Task: estimate the LAK on r2SCAN geometries result for an O atom (neighbours Zn at 1.87 Å (which has 3 O), In at 2.15 Å (5 O), In at 2.16 Å (4 O), Zn at 2.40 Å (5 O); 3.57 Å from the defect) at an O vacancy (charge +1; the missing O was bonded to 1 In, 1 Ga and 1 Zn; nearest metals In at 2.0 Å, Zn at 2.0 Å, Ga at 2.6 Å, Ga at 3.2 Å and In at 3.8 Å) in amorphous InGaZnO₄ quenched at 3 K/ps (remark: not checked against measurements; a learned potential made the glass; it may ionize in a larger cell; this form is never the stable one in HSE06).
Answer: A_iso(¹⁷O) -45.1 MHz, smallest-magnitude ¹⁷O A-tensor principal component -40.2 MHz, principal ¹⁷O HFCC (middle in magnitude) -40.4 MHz and principal ¹⁷O HFCC (largest in magnitude) -54.6 MHz

Task: estimate the ωB97M-V/SMD//B3LYP-D4 with no outer waters result for aqueous [Fe(C2H3O2)2(H2O)4]⁺ (octahedral, sextet, ligand bound by 2 carboxyl O; ligand, in any protonation state: acetate).
Answer: highest occupied MO energy -10.693 eV, lowest unoccupied molecular orbital (LUMO) energy (state may be diffuse) -1.700 eV, solvation energy ΔE_solv in implicit solvent -320.6 kJ/mol and total dipole moment (COM origin) 10.89 D

Task: estimate the optB88-vdW//rev-vdW-DF2 result for the reaction CoCp(CO)2(g) + 2 SiH4(g) → CoSi2(s) + CpH(g) + 2 CO(g) + 7/2 H2(g) (remark: this method missed its lab check, putting depositions too far uphill).
Answer: ΔE_rxn (electronic) 0.20 eV, ΔG_rxn (200 °C, each gas at 1 bar) -1.96 eV, ΔG_rxn (300 °C, each gas at 1 bar) -2.38 eV and ΔG_rxn (400 °C, each gas at 1 bar) -2.80 eV

Task: estimate the rev-vdW-DF2 result for the CH₂C(O)CHNC* fragmentation step giving CH₂C(CH)O* + CN* on an Cu(111) slab.
Answer: transition-state N–C bond length for the bond being broken 2.43 angstrom, absolute value of the transition-state imaginary frequency, frozen slab 124 cm^-1, net atomic Bader charges summed over the adsorbate in the transition state -1.10 e and zero-point energy correction to the forward activation energy -0.10 eV

Task: estimate the ωB97X-D3(BJ) result for the TS for gas-phase activation of H₂ by PtCl₂(CO)₂ via oxidative addition to form PtH₂Cl₂(CO)₂ (singlet reaction channel).
Answer: imaginary-mode wavenumber (magnitude) 492 cm^-1 and sum of Hirshfeld charges on the atoms of the first reactant -0.07 e

Q: What does scalar-relativistic r2SCAN give for a neutral Pd atom interacting with a neutral Pb atom in vacuum (minimum-energy electronic state among those found)?
A: The HOMO level at 0.4 Å separation is -5.48 eV, the HOMO level at 0.45 Å separation is -5.67 eV, the HOMO level at 0.5 Å separation is -5.69 eV, the HOMO level at 0.6 Å separation is -2.65 eV, the HOMO level at 0.7 Å separation is -3.29 eV and the HOMO level at 0.8 Å separation is -4.36 eV.

Q: What does r2SCAN+rVV10 give for HNMe2 adsorbed on GaN(0001), with NH2 on three in four of the top Ga atoms and NH3 on the rest (associative (non-dissociative) adsorption at 0.95 nm⁻²) (remark: the slab has an unscreened polarization field)?
A: The surface preparation energy (distortion to the adsorption geometry) is 0.06 eV, the ΔE_def of the adsorbate is 0.00 eV, the interaction term of the adsorption energy, with adsorbate and surface in their deformed geometries is -0.56 eV and the E_c^nl contribution to E_ads is -0.22 eV.

Q: What does transition-state theory on rev-vdW-DF2//r2SCAN+rVV10 give for tetrakis(dimethylamido)hafnium adsorbed on a full inhibitor layer of ethanol (bound by EtOH + OH* → C2H5O* + H2O; 5.4 per nm²) on OH-terminated amorphous Al₂O₃ (7.2 OH nm⁻²) (1.11 nm² surface unit cell) (remark: not checked against measurements; one patch of a glass that a learned potential made; the slab has a lower form; with estimated vibrations)?
A: The log10 of the molecular desorption rate constant in s⁻¹ at 150 °C is 12.3.

Task: estimate the r2SCAN meta-GGA result for the Σ3 [11̄0] asymmetric tilt grain boundary with boundary planes (332̄) and (1̄ 1̄ 14) in bcc Ta (remark: not checked against measurements).
Answer: work of decohesion to relaxed, pristine free surfaces 4.89 J m-2 and bulk cleavage energy on the grain boundary planes 5.69 J m-2

Task: estimate the r2SCAN+rVV10 result for trifluoroacetylacetone (enol) adsorbed on hydroxylated monoclinic HfO2(-111), with 2.3 terminal OH and 2.3 bridging OH per nm² (associative (non-dissociative) adsorption at 0.76 nm⁻²) (remark: at best metastable, as a reacted form is lower in r2SCAN+rVV10).
Answer: surface preparation energy (distortion to the adsorption geometry) 1.37 eV, ΔE_def of the adsorbate 1.74 eV, interaction term of the adsorption energy, with adsorbate and surface in their deformed geometries -4.57 eV and E_c^nl contribution to E_ads -0.55 eV

Task: estimate the B3LYP-D4/C-PCM result for the second transition state in the aqueous oxidation of the Si-Si bond of Si(SiH3)(PH2)(OH)-SiH3 (a cluster model of silicon with phosphorus) by HO2⁻ (3 further explicit waters, etchant at 1 mol/L, multistep oxidation; at this point: Si-O forms, Si-Si breaks, O-O breaks and H transfer).
Answer: Si–Si distance to the leaving group 2.503 angstrom and abs(ν_imag) 402 cm^-1

Task: estimate the PBE0-D3(BJ) result for gaseous Fe(CO)5.
Answer: electric dipole moment 0.00 D, highest occupied molecular orbital eigenvalue, ε_HOMO -7.35 eV, computed E_LUMO − E_HOMO 6.21 eV, zero-point energy (ZPE) 114.2 kJ/mol, S°(298 K) 425 J/(mol K) and harmonic IR peak position of the most intense band 2108 cm^-1

Q: What does PBE0-D3(BJ)//ωB97X-D3(BJ) give for the gas-phase dissociative ionization e⁻ + MoCpH(CO)3 → MoCp(CO)3 + H⁺ + 2 e⁻ (remark: not checked against measurements)?
A: The minimum energy thermochemically required for the reaction at 0 K is 16.41 eV.

Task: estimate the ωB97M-V//ωB97X-D3(BJ) result for the BiBr⁻ + Br dissociation channel of electron attachment to an isolated BiBr₂ molecule (remark: not checked against measurements).
Answer: minimum energy thermochemically required for the reaction at 0 K 0.40 eV

Q: What does harmonic transition-state theory on RPBE//rev-vdW-DF2 give for the reaction RuHCl3* + H* → RuCl3* + H2* on Al-terminated RuAl(100) (remark: a stray imaginary mode, so a lower structure may lie near; a lower minimum lies just before the saddle; no saddle was found on the path)?
A: The log10 of the site-normalized forward rate constant in s⁻¹ at unit coverages, 200 °C is 6.4, the log10 of the site-normalized forward rate constant in s⁻¹ at unit coverages, 300 °C is 8.4 and the log10 of the site-normalized forward rate constant in s⁻¹ at unit coverages, 400 °C is 9.9.

Q: What does collision-limit rate theory on ωB97M-V//ωB97X-D3(BJ) give for the gas-phase ligand exchange TaCl5 + BH3 → TaHCl4 + BH2Cl (remark: not checked against measurements; no saddle was found, and the real rate may be far lower)?
A: The log10 of an upper limit on the rate constant (cm³ molecule⁻¹ s⁻¹) at 100 °C in the high-pressure limit is -10.4, the log10 of an upper limit on the rate constant (cm³ molecule⁻¹ s⁻¹) at 200 °C in the high-pressure limit is -9.9, the log10 of an upper limit on the rate constant (cm³ molecule⁻¹ s⁻¹) at 300 °C in the high-pressure limit is -9.6 and the log10 of an upper limit on the rate constant (cm³ molecule⁻¹ s⁻¹) at 400 °C in the high-pressure limit is -9.4.

Task: estimate the DFT-LDA result for P42/nmc tetragonal Hf₀.₅Zr₀.₅O₂, Y on 6.25% of cation sites, compensating O vacancies on 1.56% of O sites (ε_xx = ε_yy = -2% referred to the polar phase's (001) plane, this phase's own lowest-energy orientation, one SQS realization, Hf₁₅Zr₁₅Y₂O₆₃) (remark: not checked against measurements).
Answer: orientationally averaged ε_∞ 5.34

Q: What does HSE06 hybrid DFT give for an O vacancy in the interface region of SiO₂ on Si(001), model 2 (0.2 Å into the amorphous SiO₂ from interface 1, site bonded to 2 Si, E_F at the VBM of Si, vs. O₂ molecules) (remark: one site in one model; not checked against measurements)?
A: The ΔE_f, charge state +1 is 7.22 eV and the ΔE_f, charge state 0 is 5.20 eV.

Q: What does harmonic transition-state theory on optB88-vdW//rev-vdW-DF2 give for the reaction Sc(CH3NCH2)(N(CH3)2)2* → Sc(N(CH3)2)2* + CH3NCH2* on Al/Sc-terminated Al3Sc(111) (remark: the same calculation in rev-vdW-DF2 missed its lab check on barriers)?
A: The log10 k_fwd (s⁻¹) at 200 °C is 8.4, the log10 k_fwd (s⁻¹) at 300 °C is 9.2, the log10 k_fwd (s⁻¹) at 400 °C is 9.8 and the base-10 logarithm of the per-site reverse rate constant in s⁻¹ at 300 °C and unit coverages is 7.9.

Task: estimate the DFT (PBEsol) result for rutile TiO2 with 2 Al for Ti and 2 interstitial Li in 8 formula units (lowest arrangement found, stress-free, space group C2, the ideal rutile cell's axes a ≤ b, single domain at 0 K and fixed strain) (remark: the same calculation in r2SCAN+rVV10 missed its lab check; undoped rutile TiO2 comes out much too soft).
Answer: smallest principal static dielectric constant ε_s,min 19.4, intermediate principal component of the diagonalized static dielectric tensor 40.2 and largest eigenvalue of the static dielectric tensor 55.4

Q: What does transition-state theory on rev-vdW-DF2//r2SCAN+rVV10 give for the reaction [C2H3O2]* + Hf(OtBu)4 → OtBu* + [C2H3O2]Hf(OtBu)3 (Hf(OtBu)4 = tetrakis(tert-butoxo)hafnium) at a full inhibitor layer of acetic acid (bound by AcOH + NH2* → C2H3O2* + NH3; 4.3 per nm²) on a-Si₃N₄ with 4.3 NH₂/nm² and 4.3 NH/nm² (1.16 nm² supercell, gas pressure 10 Pa) (remark: not checked against measurements; a higher saddle may lie on the way; crowded by its periodic images; from a constrained structure, not a true saddle; its edge-sharing tetrahedra may be unusually reactive; one patch of a glass that a learned potential made; the slab has a lower form; with estimated vibrations)?
A: The log₁₀ of the net reaction rate per surface site (s⁻¹) at 150 °C, side reactions ignored is -31.6, the log₁₀ of the net reaction rate per surface site (s⁻¹) at 250 °C, side reactions ignored is -26.9 and the log₁₀ of the net reaction rate per surface site (s⁻¹) at 350 °C, side reactions ignored is -23.7.

Q: What does r2SCAN-D4//ωB97X-D3(BJ) give for the reactant complex of the gas-phase ligand exchange RhCp(CO)2 + AlH3 → RhH(CO)2 + AlH2Cp (spin multiplicity 1) (remark: not checked against measurements)?
A: The relative enthalpy at 298 K (vs. separated reactants) is -69.3 kJ/mol.

Q: What does r2SCAN-D4//ωB97X-D3(BJ) give for gaseous Ir(PF3) (name: (trifluorophosphine)iridium) (remark: not checked against measurements; includes a large, rough spin-orbit shift; a ground state's spin is unsure)?
A: The EA (adiabatic) is 1.23 eV and the anion VDE is 1.41 eV.

Task: estimate the ωB97M-V//r2SCAN+rVV10 result for NH2 adsorbed on amorphous SiO2 with 4.1 F per nm² (coverage 0.69 per nm², intact) (remark: not checked against measurements; one small patch, and a learned potential made the glass; the surface is metastable, as it has a lower form).
Answer: E_ads (negative for stable adsorption) -0.32 eV

Q: What does r2SCAN meta-GGA give for the sulfur-chlorine pair (S_Si–Clᵢ) in Si (elemental silicon) (charge state +1, Cs symmetry)?
A: The defect bond length d_Cl-Si from a single-k-point calculation in the 64-site supercell is 2.051 angstrom, the average distance between the defect S and its 3 neighbouring Si atoms in a supercell of 64 lattice sites sampled at a single k-point is 2.323 angstrom and the net spin magnetic moment is 0 Bohr magnetons.

Task: estimate the rev-vdW-DF2//r2SCAN+rVV10 result for RuO4 adsorbed on a full inhibitor layer of benzotriazole (bound by benzotriazole → C6H4N3* + ½ H2; 5.0 per nm²), less one molecule per cell, on bare TiN(100) (1.78 nm² cell) (remark: not checked against measurements; it binds more strongly between the inhibitors; the adsorbed precursor is ionized, so this holds only at about one per cell).
Answer: molecular E_ads, negative for exothermic adsorption -0.53 eV

Task: estimate the RPBE on rescaled r2SCAN geometries result for an interstitial oxygen atom (Oᵢ) in Rh (elemental rhodium) (space group Fm3̄m, #225) (lowest-energy site, O coordinated by 4 Rh, relative to gas-phase O₂) (remark: the same calculation in r2SCAN missed its lab check on heats of solution).
Answer: energy of solution ΔE_sol (ZPE not included) 1.42 eV and zero-point-corrected dissolution energy (zero-point term from r²SCAN) 1.49 eV

Task: estimate the one-shot HSE06 on r2SCAN+rVV10 orbitals and geometries result for a vacuum-separated Hf₀.₅Zr₀.₅O₂ (100) slab containing 3 cation planes and constructed from the tetragonal structure (space group P42/nmc) (indices in the a, b, c = 3.6, 3.6, 5.2 Å setting, Hf/Zr alternating plane by plane, adsorbate-free) (remark: not checked against measurements).
Answer: E(parent bulk) − E(monoclinic P21/c bulk) 125.5 meV per cation

Q: What does r2SCAN meta-GGA give for substitutional aluminum (Al_Ir) in Ir (iridium) (space group Fm3̄m, #225) (remark: not checked against measurements)?
A: The solution energy of Al relative to bulk Al is -1.67 eV.

Task: estimate the B2GP-PLYP-D3(BJ)//ωB97X-D3(BJ) result for gaseous WSCl (name: chlorosulfidotungsten) (remark: the doublet is spin-contaminated, so the true gap may differ much).
Answer: electronic energy of the doublet relative to the quartet 0.43 eV

Q: What does DD-PBE0 give for missing oxygen atom in amorphous In-Ga oxide with an In-to-Ga atomic ratio of 1:1 (sample-averaged value) (remark: a learned potential made the glass; not checked against measurements)?
A: The E_C − ε(+2/0) with each charge state at its lowest-energy site is 0.14 eV.

Task: estimate the r2SCAN on r2SCAN+rVV10 geometries result for a surface Si atom (bonded to 4 Ni and Si, and to Cl of the adsorbate; 0.1 Å above the adsorbate-free surface's top heavy atom) beside reacted ClF3 (split into Cl (on Si) and 3 × F (on Si)) on pristine NiSi(010) in the Pnma setting with b as the smallest lattice parameter (surface concentration Γ = 0.89 nm⁻²) (remark: the thin slab distorts; the surface is metastable, as it has a lower form; other products may be lower).
Answer: ground-state QTAIM charge of Si 0.93 e and Bader charge of Si with the core hole (hole charge included) 0.15 e